1. MgScPd2 [Cmmm]: DFT (PBEsol) electronic density of states near the Fermi level (within about 0.2 eV) 0.519 states/eV per atom
2. Cr4Fe3Ni [P-4m2]: DFT (PBEsol) (remark: doubtful) electronic density of states near the Fermi level (within about 0.2 eV) 1.090 states/eV per atom, spin polarisation in the vicinity of the Fermi level -10.60 %, largest local magnetic moment (spin contribution) 0.564 μB
3. Fe4Co4PtNi [Amm2]: DFT (PBEsol) (remark: doubtful) electronic density of states near the Fermi level (within about 0.2 eV) 1.101 states/eV per atom, spin polarisation in the vicinity of the Fermi level -38.39 %
4. Hf4ZnGaN2 [P-6m2]: optB88-vdW electronic density of states near the Fermi level (within about 0.2 eV) 0.315 states/eV per atom
5. SrNiGe2 [Cmcm], +2.4% equibiaxial strain in (010): DFT (r2SCAN) electronic density of states near the Fermi level (within about 0.2 eV) 0.520 states/eV per atom, energy difference ΔE with respect to the unstrained lattice 7.478 meV atom⁻¹, mean in-plane normal stress in the tension-positive convention 2.571 GPa
6. Hf3ScSb2 [P-4m2]: DFT (r2SCAN) electronic density of states near the Fermi level (within about 0.2 eV) 0.808 states/eV per atom
7. TaPt2Se3Te3 [Cm], at 8 GPa: HISS electronic density of states near the Fermi level (within about 0.2 eV) 0.386 states/eV per atom
8. A15 Cr3Ge, uniaxial strain ∥ [111]: +0.5%: AM05 electronic density of states near the Fermi level (within about 0.2 eV) 0.748 states/eV per atom, energy difference ΔE with respect to the unstrained lattice 0.309 meV atom⁻¹, axial stress under uniaxial loading (tensile positive) 1.736 GPa
9. Mg2Nb2Sc [I4/mmm]: DFT (PBEsol) (remark: doubtful) electronic density of states near the Fermi level (within about 0.2 eV) 0.834 states/eV per atom
10. UPt4Cd [F-43m]: MS1 (remark: not the ground state) electronic density of states near the Fermi level (within about 0.2 eV) 1.107 states/eV per atom, spin polarisation in the vicinity of the Fermi level 46.34 %, largest local magnetic moment (spin contribution) 1.752 μB
11. TiRhCoZn [F-43m]: DFT (PBEsol) electronic density of states near the Fermi level (within about 0.2 eV) 0.192 states/eV per atom, Fermi-surface average of vF 3.822 10⁵ m/s, VRH shear modulus G 89.02 GPa, modulus of elasticity (Hill average) 233.8 GPa, elastic constant C11 298.1 GPa, elastic constant C12 163.6 GPa
12. Ru6PtPd [Fm-3m]: WC electronic density of states near the Fermi level (within about 0.2 eV) 1.065 states/eV per atom
13. HfTa3Zr4 [Cmmm]: SCAN electronic density of states near the Fermi level (within about 0.2 eV) 1.455 states/eV per atom
14. Nb8In [I4/mmm]: DFT (r2SCAN) electronic density of states near the Fermi level (within about 0.2 eV) 1.025 states/eV per atom, VRH shear modulus G 37.38 GPa, modulus of elasticity (Hill average) 104.2 GPa, elastic constant C11 197.9 GPa, elastic constant C12 163.1 GPa, elastic constant C13 126.5 GPa
15. LaCu2Ga2 [P4/nmm]: r²SCAN+rVV10 electronic density of states near the Fermi level (within about 0.2 eV) 0.588 states/eV per atom
16. Ir8Ni [I4/mmm]: HSEsol+SOC electronic density of states near the Fermi level (within about 0.2 eV) 0.854 states/eV per atom
17. CaCoSb2 [P4/nmm], at 6 gigapascals: DFT-LDA electronic density of states near the Fermi level (within about 0.2 eV) 0.560 states/eV per atom, spin polarisation in the vicinity of the Fermi level 9.06 %, largest local magnetic moment (spin contribution) 0.532 μB
18. Ca2TaO3 [Immm], at 4 gigapascals: mBEEF electronic density of states near the Fermi level (within about 0.2 eV) 0.399 states/eV per atom
19. Mn5Au [P-62m]: DFT (r2SCAN) (remark: doubtful) electronic density of states near the Fermi level (within about 0.2 eV) 0.631 states/eV per atom, spin polarisation in the vicinity of the Fermi level -2.32 %, VRH shear modulus G 43.22 GPa, modulus of elasticity (Hill average) 110.2 GPa, elastic constant C11 139.9 GPa, elastic constant C12 79.15 GPa
20. MgIrZn2O6 [R3], at 15 GPa: DFT-LDA electronic density of states near the Fermi level (within about 0.2 eV) 0.576 states/eV per atom
21. Zr8W [I4/mmm]: hybrid DFT (HSE06) electronic density of states near the Fermi level (within about 0.2 eV) 1.263 states/eV per atom
22. FeCuGa2 [P4/mmm]: DFT (PBEsol) electronic density of states near the Fermi level (within about 0.2 eV) 0.556 states/eV per atom, Fermi-surface average of vF 4.127 10⁵ m/s, spin polarisation in the vicinity of the Fermi level -36.23 %, largest local magnetic moment (spin contribution) 1.570 μB, magneto-crystalline anisotropy energy per atom (positive values indicate an easy axis) 0.058 meV atom⁻¹, uniaxial magnetocrystalline anisotropy constant Ku (positive for easy axis) 0.750 MJ/m³
23. LaSn [Cmcm], +3% shear, axes [100] and [010]: hybrid DFT (HSE06) electronic density of states near the Fermi level (within about 0.2 eV) 0.589 states/eV per atom, Fermi-surface average of vF 4.216 10⁵ m/s
24. In4SSe3Te2 [R3m]: r²SCAN+D3(BJ) electronic density of states near the Fermi level (within about 0.2 eV) 0.161 states/eV per atom
25. BaCo2Si [P63/mmc]: DFT (r2SCAN) electronic density of states near the Fermi level (within about 0.2 eV) 0.351 states/eV per atom, spin polarisation in the vicinity of the Fermi level 5.95 %, largest local magnetic moment (spin contribution) 1.706 μB
26. Hf2V3Rh [R-3m], +1% biaxial strain in the (0001) plane, other dimensions held: vdW-DF2 electronic density of states near the Fermi level (within about 0.2 eV) 0.761 states/eV per atom
27. CaCuO2 [Cmmm], +3% biaxial strain in the (010) plane: r²SCAN+D3(BJ) electronic density of states near the Fermi level (within about 0.2 eV) 0.271 states/eV per atom, energy difference ΔE with respect to the unstrained lattice 18.13 meV atom⁻¹, mean in-plane normal stress in the tension-positive convention 8.035 GPa
28. Cu2CrGeSe4 [I-42m], +3% equibiaxial strain in (001): MS-B86bl electronic density of states near the Fermi level (within about 0.2 eV) 0.207 states/eV per atom, spin polarisation in the vicinity of the Fermi level 98.92 %, largest local magnetic moment (spin contribution) 3.692 μB
29. Te3As4 [R-3m], +2.4% (0001) biaxial strain, out-of-plane dimension fixed: rev-vdW-DF2 electronic density of states near the Fermi level (within about 0.2 eV) 0.077 states/eV per atom, energy difference ΔE with respect to the unstrained lattice 11.51 meV atom⁻¹, mean in-plane normal stress in the tension-positive convention 2.864 GPa
30. MgSc2Co [P4/mmm]: HSEsol electronic density of states near the Fermi level (within about 0.2 eV) 0.222 states/eV per atom, spin polarisation in the vicinity of the Fermi level 81.04 %, largest local magnetic moment (spin contribution) 1.671 μB
31. PdPt2Sb2 [R-3m]: DFT-LDA electronic density of states near the Fermi level (within about 0.2 eV) 0.374 states/eV per atom
32. La4SiGe3 [Cm]: DFT (r2SCAN) electronic density of states near the Fermi level (within about 0.2 eV) 0.802 states/eV per atom, VRH shear modulus G 40.89 GPa, modulus of elasticity (Hill average) 101.9 GPa, Voigt-Reuss-Hill Poisson ratio ν_VRH 0.246, isotropic aggregate VP 4.425 km/s, transverse wave speed cT in a polycrystalline solid 2.566 km/s